Calculated properties

crystal & space group & system & theory & remark & ΔEf [eV] \\
\hline
Ga₃K & F222 & V_K× (16-fold site), 24-atom supercell, K-rich conditions & DFT (LDA) & - & 1.01 \\
Mo12PtAg2Al & P2/m & neutral Mo-on-Ag antisite (site 2 of 2), 32-atom cell, from the pure elements & DFT (r2SCAN) & - & -1.40 \\
Ga₃Co₂Fe₃ & R3m & Co_Fe× (next to 6 Co, 1 Fe and 7 Ga), 48-atom host supercell, chemical potentials taken from the elemental phases & vdW-DF2 & doubtful: it includes the strain energy of another functional's geometry & -0.43 \\
W₃Ti₂Hf₃C₄ & P3m1 & Ti_Hf× (site 3 of 3), 48-atom host supercell, chemical potentials taken from the elemental phases & DFT (r2SCAN) & doubtful: the cells may differ in a second way, such as a distortion that only some of them made, so their differences needn't come from the stated change & -0.13 \\
NbZrSi₂As₂ & P4mm & Siᵢ×, 24-atom host supercell, chemical potentials taken from the elemental phases & r2SCAN+SOC & - & 2.91 \\
BiPt₉Hf₂ & P4/mmm & V_Pt× (site 1 of 4), 24-atom host supercell, chemical potentials taken from the elemental phases & r2SCAN+SOC & doubtful: it includes the strain energy of another functional's geometry & 0.18 \\
Ir₆WTa & P4/mmm & Ta_Ir× (site 1 of 2), 32-atom host supercell, chemical potentials taken from the elemental phases & SOGGA & doubtful: it includes the strain energy of another functional's geometry & 0.17 \\
Sn₂CdPb₃Te₆ & Pm & V_Sn× (site 1 of 2), 24-atom host supercell, chemical potentials taken from the elemental phases & hybrid DFT (HSE06) & doubtful: it includes the strain energy of another functional's geometry & 0.97 \\
Ge₂SiC & Pm & V_Ge× (site 2 of 6), 24-atom host supercell, chemical potentials taken from the elemental phases & r2SCAN+D3(BJ)+SOC & doubtful: it includes the strain energy of another functional's geometry & 0.94 \\
Sc6As3PS2 & C2/m & neutral S-on-As antisite (site 1 of 2), 36-atom cell, from the pure elements & PET-MAD-S 1.6 (machine-learned potential) & - & -1.07 \\
ZrSnS4 & - & neutral Sn-on-Zr antisite in a sheet, 36-atom cell, from the pure elements & optPBE-vdW & doubtful: it includes the strain energy of another functional's geometry & 3.97 \\
MgAg5Zn2 & I4/mcm & neutral Ag-on-Mg antisite, 32-atom cell, from the pure elements & DFT-PBEsol & doubtful & 0.58 \\